DFT results

compound  system  theory  remark  defect level (+2/+1) above EV of 4H-SiC [eV]
substitutional C on the Si site with added F near the SiO2/4H-SiC{0001} interface  in the 4H-SiC, 3.2 Å away from interface 1 with SiO2, Si face (0001)  HISS  one site in one model; a metastable level in HSE06; includes a wider rearrangement of the stack; its depth differs with its charge; the same calculation in HSE06 missed its lab check  0.55